First-principles data

rev-vdW-DF2 gives Ti substituting for one Mo atom in the outermost plane of stepped Mo(321) (remark: this method missed its lab check on pure metals) a Ti-for-Mo substitution energy vs. solid titanium and molybdenum of -0.92 eV and a ΔE_seg (this site minus the equivalent site at 4.0 Å depth) of -0.07 eV.

RPBE on rescaled rev-vdW-DF2 geometries predicts that Nb_Ni in NiSi(111) (Ni/Si-terminated, site depth 4.0 Å) (crystal axes b, a, c in order of increasing length) (remark: the same calculation in rev-vdW-DF2 missed its lab check on pure metals) has a ΔE for host + Nb(s) → host with Nb replacing one Ni + Ni(s, ferromagnetic) of 1.51 eV.

r2SCAN+rVV10 on rescaled rev-vdW-DF2 geometries predicts that the Si-terminated C54 TiSi2(111) slab with H substituted at one Si site 4.4 Å below the surface (axes a < b < c, H sits at the side of the vacancy, whose formation is included) (remark: the same calculation in rev-vdW-DF2 missed its lab check on pure metals; the clean surface is partly reconstructed) has a substitution energy (H taken from gaseous ½ H2, Si returned to solid Si) of 1.88 eV.

BEEF-vdW on rescaled rev-vdW-DF2 geometries gives one Mo atom replacing one Si atom 1.9 Å under the Si-terminated (10-12) face of NbSi2 (remark: the same calculation in rev-vdW-DF2 missed its lab check on pure metals) a Mo-for-Si substitution energy vs. solid molybdenum and silicon of 1.72 eV and a ΔE_seg (this site minus the equivalent site at 4.1 Å depth) of -0.47 eV.

BEEF-vdW on rescaled rev-vdW-DF2 geometries gives Cl in place of one Ir atom 1.8 Å below the Ir(100) surface (remark: the same calculation in rev-vdW-DF2 missed its lab check on pure metals; the real surface reconstructs, unlike this one; metastable, as the impurity lies over 1 eV lower away from the site) a formation energy of substitutional Cl on the Ir site relative to HCl(g) − 1/2 H2(g) and Ir(s) of 5.26 eV and a ΔE_seg (this site minus the equivalent site at 3.8 Å depth) of 0.18 eV.

rev-vdW-DF2 gives substitutional Hf at the Co site 0.2 Å below the Al/Co-terminated CoAl(110) surface (remark: this method missed its lab check on pure metals) a ΔE for host + Hf(s) → host with Hf replacing one Co + Co(s, ferromagnetic) of 0.81 eV and a ΔE_seg (this site minus the equivalent site at 4.1 Å depth) of -1.80 eV.

BEEF-vdW on rescaled rev-vdW-DF2 geometries gives one Ag atom replacing one Al atom 5.3 Å under the Al-terminated (110) face of Al3Ta (remark: the same calculation in rev-vdW-DF2 missed its lab check on pure metals) an Ag-for-Al substitution energy vs. solid silver and aluminum of 1.17 eV.

RPBE on rescaled rev-vdW-DF2 geometries predicts that Ge_Co in CoSi(100) (Co/Si-terminated, site depth 0.1 Å) (remark: the same calculation in rev-vdW-DF2 missed its lab check on pure metals; the clean slab may be magnetic) has a ΔE for host + Ge(s) → host with Ge replacing one Co + Co(s, ferromagnetic) of 0.46 eV.

r2SCAN+rVV10 on rescaled rev-vdW-DF2 geometries gives Br in place of one Rh atom 2.3 Å below the Al/Rh-terminated RhAl(110) surface (remark: the same calculation in rev-vdW-DF2 missed its lab check on pure metals; metastable, as the impurity lies over 1 eV lower away from the site) a formation energy of substitutional Br on the Rh site relative to HBr(g) − 1/2 H2(g) and Rh(s) of 5.43 eV and a ΔE_seg (this site minus the equivalent site at 4.3 Å depth) of -1.23 eV.

RPBE on rescaled rev-vdW-DF2 geometries predicts that Ti in place of one Si atom 2.3 Å below the Mo/Si-terminated tetragonal MoSi2(110) surface (remark: the same calculation in rev-vdW-DF2 missed its lab check on pure metals) has a Ti-for-Si substitution energy vs. solid titanium and silicon of 0.64 eV and a ΔE_seg (this site minus the equivalent site at 4.5 Å depth) of -0.24 eV.

rev-vdW-DF2 gives one Ge atom replacing one Al atom 5.8 Å under the Al-terminated (100) face of RuAl (remark: this method missed its lab check on pure metals) a Ge-for-Al substitution energy vs. solid germanium and aluminum of 0.51 eV.

BEEF-vdW on rescaled rev-vdW-DF2 geometries predicts that a single Hf dopant replacing a host atom 3.7 Å under the Cu(110) surface (remark: the same calculation in rev-vdW-DF2 missed its lab check on pure metals) has a Hf-for-Cu substitution energy vs. solid hafnium and copper of 0.36 eV.